First-principles data

Task: estimate the r2SCAN result for HfPbSiO5 in C2/c, no. 15 (under biaxial strain of +1.5% in the (100) plane).
Answer: volume 13.9 Å³/atom

Task: estimate the PBEsol result for La2Se2HF in P-6m2.
Answer: mean electron effective mass 0.37 m_e